## monoclinic HfO<sub>2</sub>(-111) ALD starting surface with 2.3 terminal hydroxyls and 2.3 bridging hydroxyls (OH) per nm², reaction O-Hf(NMe2)3* + O → O-HfO(NMe2)2* + NMe2 (ligand's substitution by a radical; following O-H* + Hf(NMe2)4 → O-Hf(NMe2)3* + HNMe2; the grafted Hf is bonded to two O of the surface), slab model with a 1.31 nm² lateral cell
r2SCAN+rVV10 results
remark: not checked against measurements
E(separated products) − E(separated reactants): -1.12 eV

## hydroxylated (101) surface of α-cristobalite SiO<sub>2</sub>, 4.9 OH nm⁻², all single silanols, reaction O-H* + VCp2 → O-V(C5H5)* + CpH (first ligand exchange), slab model with a 1.63 nm² lateral cell
RPBE//r2SCAN+rVV10 results
remark: not checked against measurements; a second program differs on some of this step's energies
E(separated products) − E(separated reactants): 1.05 eV
reaction energy ΔE, separated reactants → adsorbed products (before desorption): 0.67 eV
energy required to desorb the gaseous product: 0.38 eV

## alpha-alumina, O-site B, using elemental reference phases for the atomic chemical potentials
rev-vdW-DF2 with HSE06 band edges results
remark: not checked against measurements
stable charge state q at midgap E<sub>F</sub>: 3 e

## CrO<sub>2</sub>Cl + CH<sub>3</sub>Cl abstraction channel of the gas-phase CrO<sub>2</sub>Cl<sub>2</sub> + CH<sub>3</sub> reaction
transition-state theory with Eckart tunneling on CCSD(T)//ωB97X-D3(BJ) results
remark: not checked against measurements; its basis overbinds saddles with such heavy atoms, so the barrier is probably too low
base-10 logarithm of the limiting high-pressure rate constant k<sub>∞</sub> in cm³ molecule⁻¹ s⁻¹ at 100 °C: -14.2
base-10 logarithm of the limiting high-pressure rate constant k<sub>∞</sub> in cm³ molecule⁻¹ s⁻¹ at 200 °C: -13.8
base-10 logarithm of the limiting high-pressure rate constant k<sub>∞</sub> in cm³ molecule⁻¹ s⁻¹ at 300 °C: -13.4
base-10 logarithm of the limiting high-pressure rate constant k<sub>∞</sub> in cm³ molecule⁻¹ s⁻¹ at 400 °C: -13.2

## inward diffusion of N at the Al-terminated θ-CuAl2(001) surface, the most weakly bound atom of an adsorbed layer of 5.5 N atoms/nm² (4 per cell), with the others left on the surface, from its most stable site up to 2.15 Å deep to that 2.15 to 5 Å deep
BEEF-vdW on rescaled rev-vdW-DF2 geometries results
remark: not checked against measurements; a whole plane shifted sideways, so it may depend on the slab's size
zero-point-exclusive overall barrier height: 1.03 eV

## reaction Ni(Me-amd)2* → Ni(Me-amd)* + Me-amd* on Al/Ni-terminated NiAl(110) precovered with 11.0 H per nm², 1.64 nm² cell, Me-amd: N,N'-dimethylacetamidinate
harmonic transition-state theory on r2SCAN+rVV10//rev-vdW-DF2 results
remark: the same calculation in rev-vdW-DF2 missed its lab check on clean surfaces' barriers; the barrier may be far too high, as the path may not begin at the reactant's lowest pose; may be too fast, as any rise to the separated fragments isn't counted
log10 k<sub>fwd</sub> (s⁻¹) at 200 °C: 1.2
log10 k<sub>fwd</sub> (s⁻¹) at 300 °C: 3.4
log10 k<sub>fwd</sub> (s⁻¹) at 400 °C: 5.0
log10 of the reactive sticking coefficient at 300 °C, neglecting site blocking by the layer: 0.0

## wurtzite AlN (space group P63mc), O on N's site next to Ti on Al's site, charge +1, spin 1/2, about Cs symmetry, nucleus: Al with 4 N at 1.88 to 1.89 Å, 3.23 Å from the atom with the most spin
PBEsol on HSE06 geometries results
quadrupole coupling constant C<sub>Q</sub>(²⁷Al): -1.40 MHz
Voronoi spin population of the atom: 0.012 electrons

## ZrN (zirconium nitride) (space group No. 225), Mo randomly substituted for Zr, Zr-site fraction 6%, overall site fraction 2.9/100, no phonons, direction-averaged
LDA + Kubo-Greenwood on PBEsol geometries results
electrical resistivity in the T → 0 limit: 25.5 μΩ cm
ratio of residual resistivity ρ<sub>0</sub> to defect content: 8.8 μΩ cm per % of sites

## rutile germanium dioxide (space group No. 136), Ge-site Rh, charge +1, spin 1, about D2h symmetry, nucleus: Rh with 6 O at 1.91 to 1.92 Å, part of the defect and with the most spin
DFT-HSE06 results
remark: transition-metal guests' couplings missed their lab check; the orbital term is left out, and may be large
¹⁰³Rh isotropic hyperfine coupling constant A<sub>iso</sub>: 37.6 MHz
anisotropic ¹⁰³Rh hyperfine constant b (A∥ = a + 2b): -10.4 MHz

## Al<sub>3</sub>O<sub>3</sub>N in non-crystalline form, reaction Al-O + H2 → Al-H + H-O of one molecule with one Al-O bond, at one 1.76 Å bond picked as typical, with the attacked Al bonded to 2 O and 2 N, and the leaving O to 3 Al at angles of 93° and 137° to the bond, in the product
r2SCAN+rVV10 results
remark: a learned potential made the glass; other bonds change too; the attacked bond doesn't fully break
net atomic charge on the attacked Al (Bader): 2.43 e
Bader charge on the leaving O atom: -1.54 e
QTAIM charge of the molecule's attacking H atom: -0.78 e
partial charge (Bader) on the transferred H: 0.63 e

## hydroxylated wurtzite ZnO(0001) with a bridging OH density of 5.6 × 10¹⁴ cm⁻², O atom (in ClHOSn; bonded to H and Sn, and to Zn of the surface; donating an H bond to O) of the adsorbed product of the step O-SnCl3* + H2O → O-SnCl2(OH)* + HCl (earlier: SnCl4 binds at O-H and loses Cl as HCl), adsorbate coverage of 0.92 per nm²
PBEsol ΔSCF on r2SCAN+rVV10 geometries results
remark: not checked against measurements; the slab has an unscreened polarization field; the product may have lower forms
ΔBE(O 1s) vs. gas-phase H<sub>2</sub>O (reference O bonded to 2 H): -5.44 eV

## otherwise H-terminated Si(001)-2×1, band of the antisymmetric Ge-H stretch of GeH2 bonded to two Ge (one mode per cell) at the reacting site after the step Ge2H6(g) → Ge2H5* + H* (at the two atoms of one dimer (bare Ge and bare Ge)), computational cell 2.4 nm² in area
rev-vdW-DF2 results
remark: the product may have lower forms
mean bond length ⟨r⟩ of the stretching bonds: 1.546 angstrom

## Zn-Sn co-doped h-BN-like AlN (8.33% Zn, 8.33% Sn of cation sites), constrained to be planar, σ = 0, single SQS configuration, Al<sub>40</sub>Zn<sub>4</sub>Sn<sub>4</sub>N<sub>48</sub>
r2SCAN+rVV10 results
remark: not checked against measurements
ΔE vs. wurtzite (B4): 259.8 meV per formula unit

## solid Os(C7H7O)(C5H5) (C7H7O has SMILES CC([O-])=C1C=CC=C1), molecular crystal, SG P21/c, 4 f.u./primitive cell, hypothetical packing modeled on the Ru analog
rev-vdW-DF2 results
remark: this method missed its lab check on differences between like compounds
change in zero-point vibrational energy (ZPVE) upon sublimation: -4.5 kJ mol⁻¹

## otherwise adsorbate-free Ge(001)-(2×1), reaction SnH2* → Sn* + H2(g) (elimination from an adsorbed fragment; the group's H leaves with one of its own H atoms) bridging the two atoms of one dimer (Ge and Ge), slab model with a 2.56 nm² lateral cell
r2SCAN+rVV10 results
remark: not checked against measurements; the surface rearranged as it relaxed
reaction energy to the separated products: 0.01 eV
reaction energy to the adsorbed products, before desorption: -0.05 eV
energy required to desorb the gaseous product: 0.07 eV

## reaction IrCp(CO)2* + H* → Ir(CO)2* + CpH* on Ir(100)
RPBE//rev-vdW-DF2 results
remark: an adsorbate's ring lies on the surface, and has nearly left its metal; the path may rise further; only an estimate, as no saddle converged
reaction barrier referenced to the separately adsorbed reactants: 1.12 eV

## hafnon (hafnium silicate), B–B defect pair (B<sub>Si</sub>–B<sub>Si</sub>), charge -1, spin 1/2, about C1 symmetry, nucleus: O with 1 B at 1.50 Å and 2 Hf at 2.08 to 2.22 Å, 2.86 Å from the atom with the most spin
DFT-HSE06 results
remark: this charge is never the stable one
N<sub>p</sub>↑ − N<sub>p</sub>↓ in the atom's PAW sphere: 0.024 electrons

## La<sub>5</sub>Cu<sub>4</sub>As<sub>4</sub>O<sub>4</sub>Cl<sub>2</sub> (space group No. 139), structure optimized with r2SCAN
r2SCAN with spin–orbit coupling results
average Fermi velocity: 4.97 ×10⁵ m/s

## the reaction SiF3I* → SiF2I* + F* on Si-terminated Mo5Si3(110)
rev-vdW-DF2 results
remark: this method missed its lab check; the saddle is mainly another motion than the bond's breaking
activation energy from the adsorbed reactant: 0.96 eV
E<sub>TS</sub> relative to the gas-phase reactant: 0.59 eV

## [Fe(H<sub>2</sub>O)<sub>6</sub>]³⁺(aq) + C<sub>8</sub>H<sub>4</sub>O<sub>4</sub>²⁻(aq) ⇌ [Fe(C<sub>8</sub>H<sub>4</sub>O<sub>4</sub>)(H<sub>2</sub>O)<sub>4</sub>]⁺(aq) + 2 H<sub>2</sub>O, ligand, in any protonation state: phthalate
ωB97M-V/SMD//B3LYP-D4 with no outer waters results
remark: this method missed its lab check; the method's mean absolute error on like measurements is 9.3 log units
decadic logarithm of the complexation constant at 25 °C: 24.6
standard-state reaction Gibbs free energy (25 °C): -140.3 kJ mol⁻¹

## step Si<sub>3</sub>H<sub>8</sub>* → SiH<sub>3</sub>SiHSiH<sub>3</sub>* + H* on O-precovered CsCl-type RuSi(110) (Ru/Si termination, 12.3 O nm⁻²), slab area 0.97 × 10⁻¹⁴ cm² per cell
RPBE//rev-vdW-DF2 results
remark: the surface itself rearranges; the layer rearranges into a lower form than its reference; an adsorbed state may be short-lived; it may split as it lands; the layer has a lower arrangement that the search missed; the barrier may be too high, as the path starts above the reactants' lowest state; counts from the reactant's rearranged layer; the top may be too high, as its layer is in a higher form than the reactant's; the search may have missed a lower arrangement of the layer; may include a further rebuilding of the surface; a lower path, on which other bonds change too, may exist; the reactant is unbound in this method, so this means little
activation energy from the adsorbed reactant: 0.89 eV

## clean Ta(110) surface, surface Ta atom (bonded to 10 Ta, and to B and Cl of the adsorbate; 0.1 Å above the adsorbate-free surface's top heavy atom; one of 2 alike) beside the adsorbed product of the step BCl3 → BCl2* + Cl*, adsorbate coverage of 0.81 per nm²
RPBE ΔSCF on r2SCAN+rVV10 geometries results
remark: its lab check passed, but had no case like this; the product may have lower forms
E<sub>B</sub>(Ta 4f7/2) (E<sub>F</sub> = 0, calibrated to one experimental line): 22.10 eV
Ta 4f7/2 CLS relative to the substrate component: 0.53 eV

## surface step Ti(N(CH<sub>3</sub>)<sub>2</sub>)2(NH<sub>3</sub>)Cl<sub>2</sub>* → Ti(N(CH<sub>3</sub>)<sub>2</sub>)2(NH<sub>3</sub>)Cl* + Cl* on the mixed N/Ti-terminated TiN(100) surface
harmonic transition-state theory on rev-vdW-DF2 results
remark: this method missed its lab check on barriers
log10 k<sub>fwd</sub> (s⁻¹) at 200 °C: 2.0
log10 k<sub>fwd</sub> (s⁻¹) at 300 °C: 3.8
log10 k<sub>fwd</sub> (s⁻¹) at 400 °C: 5.0

## InAl<sub>3</sub>P<sub>4</sub> (space group No. 215), Al-site Mo, atomically ordered alloy
DD-RSH-CAM results
highest thermodynamically stable charge state: 1 e
lowest stable defect charge state: -1 e

## sublimation Al2(C7H17N2O)2(Me)4(s) → Al2(C7H17N2O)2(Me)4(g) (C7H17N2O has SMILES CN(C)CC([O-])CN(C)C), molecular crystal, space group P-1, Z = 1 per primitive cell, hypothetical packing taken from the In analogue, ordered model of a disordered crystal
rev-vdW-DF2 results
remark: this method missed its lab check on differences between like compounds; probably too high, as the crystal has no thermal expansion or disorder
entropy change on sublimation at 298 K and 1 bar: 265 J/(mol K)

## h-boron nitride, Mg–vacancy defect pair (Mg<sub>B</sub>–V<sub>N</sub>), at the measured lattice, charge -2, atom: Mg with 3 N at 1.92 to 2.34 Å and 2 B at 2.29 to 2.30 Å, part of the defect
DFT-r2SCAN results
remark: the vacancy's electrons may be shared out unevenly
QTAIM atomic charge of Mg in the ground state: 1.56 e

## Ruddlesden-Popper Sr4Ti3O10 with 1 Pb for Sr in 2 formula units, stress-free, space group P1, the ideal Ruddlesden-Popper cell's axes a ≤ b
PBEsol on r2SCAN+rVV10 geometries results
remark: not checked against measurements
avg. Sr Born effective charge (BEC, aa component): 2.50 e
average Z*<sub>bb</sub>(Sr): 2.51 e
average Born effective charge of Sr along the c axis: 2.62 e
avg. Pb Born effective charge (BEC, aa component): 3.33 e
average Z*<sub>bb</sub>(Pb): 3.27 e
average Born effective charge of Pb along the c axis: 4.08 e

## BAs (space group F-43m), Fe on B's site at the As core of the 30° Shockley partial, Burgers vector 1/6⟨112⟩, line along ⟨110⟩, glide plane (111), core structure: glide set, with its core atoms paired along the line, one defect per 13.5 Å of line
HSE06 on r2SCAN geometries results
remark: not checked against measurements; includes the potential of a charged line, which depends on the cell
core-site defect level (0/-1) above bulk E<sub>v</sub>: 0.53 eV
core-site defect level (-1/-2) above bulk E<sub>v</sub>: 0.84 eV

## amorphous In-Ga mixed oxide with a molar In-to-Ga ratio of 1:1, O atom (neighbours Ga at 1.84 Å (which has 4 O), Ga at 1.87 Å (5 O), Ga at 2.01 Å (5 O)), sample 5, generated by quenching, no defect introduced, smeared by 1 eV, energy axis anchored to the peak position measured for ZnO
r2SCAN with a full core hole results
remark: not checked against measurements; a learned potential made the glass
oxygen K-edge photoabsorption cross section at peak 1 of 4: 1.37 Mb
X-ray absorption cross-section σ at the 2nd of 4 O K-edge peaks: 0.75 Mb
O K-edge NEXAFS cross section at the 3rd of 4 maxima: 0.59 Mb
O K-edge XAS peak cross-section (peak 4 of 4): 0.42 Mb

## am-Ga<sub>2</sub>O<sub>3</sub>, O atom (bonded to 3 Ga; 3.00 Å from the defect) at an O vacancy (charge 0; the missing O was bonded to 3 Ga; nearest metals Ga at 1.6 Å, Ga at 1.7 Å, Ga at 1.8 Å, Ga at 3.2 Å and Ga at 3.4 Å)
LAK on r2SCAN geometries results
remark: such values missed their lab check; a learned potential made the glass
¹⁷O QCC (C_Q): 5.92 MHz

## beta-silicon nitride, B–Si defect pair (B<sub>Si</sub>–Si<sub>N</sub>), charge +1, spin 1/2, on the N site with 3 Si at a mean 1.73 Å, about C1 symmetry, nucleus: B with 3 N at 1.51 to 1.55 Å and 1 Si at 2.17 Å, part of the defect, 2.17 Å from the atom with the most spin
DFT-HSE06 results
¹¹B quadrupolar coupling constant C<sub>Q</sub>: 1.80 MHz
EFG asymmetry (V<sub>xx</sub> − V<sub>yy</sub>)/V<sub>zz</sub>: 0.26
Voronoi spin population of the atom: 0.145 electrons
PAW-sphere s spin population of the atom: 0.002 electrons
N<sub>p</sub>↑ − N<sub>p</sub>↓ in the atom's PAW sphere: 0.058 electrons

## gas-phase abstraction SiH(N(CH3)2)3 + NH2 → SiH(N(CH2)(CH3))(N(CH3)2)2 + NH3
transition-state theory with Eckart tunneling on ωB97M-V//ωB97X-D3(BJ) results
log₁₀ reaction probability per collision (100 °C, high-pressure limit): -5.5
log₁₀ reaction probability per collision (200 °C, high-pressure limit): -5.3
log₁₀ reaction probability per collision (300 °C, high-pressure limit): -5.0
log₁₀ reaction probability per collision (400 °C, high-pressure limit): -4.8